First-principles data

[HSE] Cr2N (space group P4_2/mnm, No. 136): density of states within about 0.2 eV of the Fermi energy = 0.696 states/eV per atom
[GGA-PBEsol] SbSO (space group I4/mmm, No. 139), at 6 GPa: density of states within about 0.2 eV of the Fermi energy = 0.109 states/eV per atom
[DFT-LDA] eta2-AlCu: density of states within about 0.2 eV of the Fermi energy = 0.209 states/eV per atom
[HSE] Fe2CoPtNi2 (space group P4mm, No. 99): density of states within about 0.2 eV of the Fermi energy = 0.338 states/eV per atom, spin polarization ratio near the Fermi energy = -32.80 %, maximum site-projected spin moment = 3.281 μB
[vdW-DF-C09] PdCu4Ag2In2 (space group C2/m, No. 12): density of states within about 0.2 eV of the Fermi energy = 0.329 states/eV per atom
[r²SCAN+D3(BJ)] BaAu2Bi4 (space group Cmmm, No. 65): density of states within about 0.2 eV of the Fermi energy = 0.452 states/eV per atom
[WC] Zr4RuAu (space group P4/mmm, No. 123): density of states within about 0.2 eV of the Fermi energy = 0.625 states/eV per atom
[r²SCAN] TaSiC2 (space group Pmm2, No. 25), on the lattice of GeSiC2: density of states within about 0.2 eV of the Fermi energy = 0.225 states/eV per atom, avg. Fermi velocity vF = 6.129 10⁵ m/s